Computed values

| Formula | Symmetry | System | Method | Remark | Formation energy of the highest transition state for Mn migration, referenced to bulk Mn [eV] |
|---|---|---|---|---|---|
| Ta | Im-3m | Mn migration by the interstitial mechanism | r2SCAN | not checked against measurements; a lower path may be missing | 3.52 |